Simulation summary

| Formula | Space group | Case | Theory | Remark | Result |
|---|---|---|---|---|---|
| Pt3Ni5 | R3m | - | r2SCAN meta-GGA | - | density of electronic states g(E) within roughly 0.2 eV on either side of the Fermi level 0.865 states/eV per atom; spin polarization near the Fermi level -62.22 %; max. atomic spin moment m_s 1.042 μB |
| MgLaCu | P-62m | (10-10) facet, 19.8 Å thick film | r2SCAN meta-GGA | - | density of electronic states g(E) within roughly 0.2 eV on either side of the Fermi level 0.936 states/eV per atom |
| Pd7In | I4/mmm | - | HSE06 hybrid DFT | - | density of electronic states g(E) within roughly 0.2 eV on either side of the Fermi level 0.800 states/eV per atom |
| Y5PtZn4 | P4/mmm | (110) facet, 10.0 Å thick film | HSE06 hybrid DFT | - | density of electronic states g(E) within roughly 0.2 eV on either side of the Fermi level 0.729 states/eV per atom |
| Mg2In7 | P-31m | (0001) surface, 14.6 Å film | r2SCAN meta-GGA | doubtful: the k-mesh, or the interpolation on it, may be too coarse | density of electronic states g(E) within roughly 0.2 eV on either side of the Fermi level 0.396 states/eV per atom |
| Ta2NbWC4 | P4mm | (110) facet, 6.6 Å thick film | DFT (PBEsol) | - | density of electronic states g(E) within roughly 0.2 eV on either side of the Fermi level 0.427 states/eV per atom |
| NbNiGe | Pnma | (100) facet, 6.2 Å thick film | vdW-DF3-opt1 | - | density of electronic states g(E) within roughly 0.2 eV on either side of the Fermi level 1.176 states/eV per atom |
| Nb2O2F3 | C2/c | (001) surface, 13.4 Å film | HSE06 hybrid DFT | - | density of electronic states g(E) within roughly 0.2 eV on either side of the Fermi level 0.263 states/eV per atom |
| YPd2Si | P63/mmc | (10-10) surface, 7.3 Å film | AM05 | - | density of electronic states g(E) within roughly 0.2 eV on either side of the Fermi level 0.766 states/eV per atom |
| V2Pd5 | C2/c | (001) facet, 10.5 Å thick film | HISS | - | density of electronic states g(E) within roughly 0.2 eV on either side of the Fermi level 0.258 states/eV per atom; spin polarization near the Fermi level 1.58 %; max. atomic spin moment m_s 2.527 μB |
| Sc2TiRh3 | P4/mmm | (101) surface, 11.9 Å film | DFT (PBEsol) | - | density of electronic states g(E) within roughly 0.2 eV on either side of the Fermi level 0.778 states/eV per atom |
| Ti3Ge | Cmcm | (110) facet, 10.0 Å thick film | HSE06 hybrid DFT | - | density of electronic states g(E) within roughly 0.2 eV on either side of the Fermi level 0.645 states/eV per atom |
| Sr3In4Ge2 | C2/m | - | BEEF-vdW | - | density of electronic states g(E) within roughly 0.2 eV on either side of the Fermi level 0.258 states/eV per atom |
| Pt2Pd | I4/mmm | (110) facet, 5.9 Å thick film | DFT (PBEsol) | - | density of electronic states g(E) within roughly 0.2 eV on either side of the Fermi level 1.985 states/eV per atom |
| Ti3TaW4 | Cmm2 | (100) facet, 6.3 Å thick film | HSE06 hybrid DFT | - | density of electronic states g(E) within roughly 0.2 eV on either side of the Fermi level 0.835 states/eV per atom |
| TiPd2In | P63/mmc | (11-20) facet, 8.7 Å thick film | r2SCAN meta-GGA | - | density of electronic states g(E) within roughly 0.2 eV on either side of the Fermi level 0.702 states/eV per atom |
| MoNiAu2 | P4mm | - | vdW-DF3-opt1 | - | density of electronic states g(E) within roughly 0.2 eV on either side of the Fermi level 0.716 states/eV per atom; average v_F 3.753 10⁵ m/s |
| Fe2IrAl3 | P4/mmm | (110) facet, 4.1 Å thick film | PBEsol+SOC | doubtful | density of electronic states g(E) within roughly 0.2 eV on either side of the Fermi level 0.685 states/eV per atom |
| TiAlN | I-4m2 | (100) surface, 8.3 Å film | DFT-LDA | - | density of electronic states g(E) within roughly 0.2 eV on either side of the Fermi level 0.643 states/eV per atom |
| Zr2NiSi2 | C2/m | (010) facet, 5.8 Å thick film | DFT (PBEsol) | - | density of electronic states g(E) within roughly 0.2 eV on either side of the Fermi level 0.893 states/eV per atom |
| Co5CuGa4 | P4/mmm | (110) surface, 8.0 Å film | r2SCAN meta-GGA | - | density of electronic states g(E) within roughly 0.2 eV on either side of the Fermi level 0.501 states/eV per atom; spin polarization near the Fermi level -21.61 %; max. atomic spin moment m_s 1.849 μB |
| MoRu3Al2 | P4/mmm | (101) facet, 8.5 Å thick film | vdW-DF3-opt2 | - | density of electronic states g(E) within roughly 0.2 eV on either side of the Fermi level 0.760 states/eV per atom |
| CoCu2Al | C2/m | (010) facet, 8.1 Å thick film | BEEF-vdW | - | density of electronic states g(E) within roughly 0.2 eV on either side of the Fermi level 0.561 states/eV per atom; spin polarization near the Fermi level -27.24 %; max. atomic spin moment m_s 1.570 μB |
| BaScAs | P4/nmm | (101) facet, 4.0 Å thick film | BEEF-vdW | - | density of electronic states g(E) within roughly 0.2 eV on either side of the Fermi level 1.694 states/eV per atom |